HSE06 ΔSCF on r2SCAN+rVV10 geometries gives a surface N atom (bonded to 3 Si; 0.4 Å below the adsorbate-free surface's top heavy atom; N-Si 1.73 to 1.93 Å) beside reacted MoF6 (split into F3Mo (on N) and 3 × F (on Si)) on bare (0001)-oriented β-Si₃N₄ surface (coverage 0.67 per nm²) (remark: its lab check passed, but had no case like this; the surface is metastable, as it has a lower form; other products may be lower) a N 1s BE (vs. E_vac of the adsorbate-free surface, one-point calibration to experiment) of 402.79 eV and an E_B(N 1s) − E_B(substrate N 1s) of 0.14 eV.